Computed values

## trigonal PbHf₂SiO₈ (space group #156)
DFT-PBE results
me*: 0.56 m_0

## rhombohedral nickel oxide (NiO) (space group #166), +2% strain along the [112̄0] axis, no transverse cell relaxation
DFT-PBEsol results
remark: doubtful
me*: 0.92 m_0

## rhombohedral InGa₂AlO₆ (space group #146), biaxial ε∥ = -4.5%, (0001) plane
DFT (LDA) results
me*: 0.27 m_0

## PbGeSi2O8 (space group P3m1)
revTPSS results
me*: 0.64 m_0

## monoclinic ScLuO₃ (space group #12)
DFT-PBE results
me*: 1.25 m_0

## MoWSe4 (space group P-3m1), +1.2% uniaxial strain along [11-20]
DFT-PBE results
remark: doubtful
me*: 0.55 m_0

## ScY2AlO6 (space group R3), on the lattice of ScIn2AlO6
DFT-PBEsol results
me*: 1.57 m_0

## PX-phase lead titanate, biaxial ε∥ = -1.5%, (110) plane
DFT-PBE results
me*: 1.15 m_0

## trigonal Hf₂GeO₆ (space group #164)
DFT-PBEsol results
remark: doubtful
me*: 0.83 m_0

## monoclinic PbSi₃C₄ (space group #8)
PW91 results
me*: 0.46 m_0

## GeSi2O6 (space group C222)
DFT-PBE results
me*: 0.54 m_0

## trigonal Ge₂As₂Te₅ (space group #164)
GLLB-SC results
me*: 0.09 m_0

## orthorhombic CaSrTi₂O₆ (space group #38), biaxial ε∥ = -3%, (001) plane
DFT-PBE results
me*: 0.63 m_0

## monoclinic LaHO₂ (space group #11), biaxial ε∥ = -4.5%, (001) plane
DFT (r2SCAN) results
me*: 0.66 m_0

## Rb2SBr3I3 (space group R3m), +3% shear strain between [0001] and [1-100]
DFT-PBEsol results
remark: doubtful
me*: 0.25 m_0

## PbMgSeTe (space group P3m1), at 3 GPa
revTPSS results
remark: doubtful
me*: 0.41 m_0

## Sr2Cl2BrI (space group R3m)
DFT-PBE results
me*: 0.36 m_0

## monoclinic Mg₅ZnS₆ (space group #12), -2% strain applied along the [100] axis
DFT (r2SCAN) results
me*: 0.42 m_0

## orthorhombic AlB₇N₈ (space group #44), P = 8 GPa
DFT (LDA) results
me*: 0.87 m_0

## monoclinic lutetium pyrosilicate (Lu₂Si₂O₇) (space group #12)
DFT-PBEsol results
me*: 0.46 m_0

## SnGe3S2Se2 (space group Pm)
optB88-vdW results
me*: 0.38 m_0

## SnBrI, sheet
DFT-PBE results
me*: 0.29 m_0

## SnGe2SiO8 (space group Pm), -4.5% uniaxial strain along [010], other dimensions held
rSCAN results
me*: 0.33 m_0

## trigonal In₃GaSe₃S (space group #156)
DFT (r2SCAN) results
me*: 0.12 m_0

## Y2CdSe4 (space group Fd-3m), at 1.5 GPa
RPBE results
me*: 0.17 m_0

## tetragonal indium niobate (InNbO₄) (space group #115)
DFT-PBEsol results
me*: 0.69 m_0

## vacancy-ordered double perovskite cesium hexachloroplumbate(IV), +2.25% strain applied along the [111] axis
DFT-PBE results
me*: 0.65 m_0

## WMoO6, sheet
DFT-PBEsol results
me*: 0.47 m_0

## tetragonal LuPb₂SbO₆ (space group #123)
DFT-PBEsol results
me*: 0.38 m_0

## monoclinic HfZrS₄ (space group #10), biaxial ε∥ = +1%, (100) plane
r2SCAN+rVV10 results
remark: doubtful
me*: 0.64 m_0

## B-tantalum pentoxide (space group #15), P = 6 GPa
DFT-PBEsol results
me*: 1.39 m_0

## cubic Li₆CdCl₈ (space group #225)
DFT-PBE results
me*: 0.46 m_0